Simulation summary

* α-cristobalite SiO2(101) with 4.9 single silanols per nm², etch step (*CH2)SiF(CH3)2 + HF(g) → *CH3 + SiF2(CH3)2(g) (HF breaking the last Si-C back bond), 1.63 nm² cell: r2SCAN+rVV10 highest occupied level of the slab (before the step, relative to vacuum) -7.63 eV, lowest unoccupied level of the slab (before the step, relative to vacuum) -1.11 eV, change in the cell's outward dipole (at the transition state, from the surface before the step) -0.23 e Å